Calculated properties

* Ga atom at the [1-210]-axis symmetric tilt grain boundary on the (10-11) plane of hcp Ru, 1 solute atom per 0.66 nm²: RPBE (remark: the same calculation in r2SCAN missed its lab check) solute binding energy at the most stable site relative to a substitutional site in bulk Ru, negative if bound -0.52 eV